r2SCAN gives one impact of a neutral 25 eV Xe atom on (100) surface of silicon, initially bare with p(2×2) buckled dimers, after addition of 13.5 fluorine atoms per square nanometer (perpendicular incidence, target point 0.1 Å from the highest Si, line 1.30 Å from F lying 0.8 Å above the top and 1.50 Å from F lying 0.6 Å above the top, substrate at 0 K) (remark: not checked against measurements; the slab is thin for this impact; one trajectory, not a mean) a net impact-induced energy change after slab relaxation, counting departed species at rest and taking the unimpacted slab plus free projectile as zero of 5.46 eV.

PBEsol on r2SCAN geometries gives one impact of a neutral 25 eV Ar atom on amorphous InGaZnO₄ (bare surface) (perpendicular incidence, impact site 0.1 Å from the centre of the largest hollow among the top atoms, path missing O (1.8 Å below the top) by 1.13 Å and Zn (2.4 Å below the top) by 1.83 Å, slab temperature 0 K) (remark: not checked against measurements; one trajectory, not a mean; a learned potential made the glass) a net impact-induced energy change after slab relaxation, counting departed species at rest and taking the unimpacted slab plus free projectile as zero of 1.98 eV.